First-principles data

orthorhombic TaWCN (Pmm2) by PBEsol => calculated energy band gap 0.0 eV
In2GaAlAs2P2 (Pmm2), 1 + 1 superlattice by PBE => mean nearest-neighbour (NN) distance of phosphorus for a coordination number of 4 2.502 Å
Bi2Te3, sheet by HSE06@PBE => electron affinity 4.1 eV
Pd2SnPtTe4 (P-1), 2 + 2 superlattice by PET-OMAD-S (machine-learned potential) => K_0 58 GPa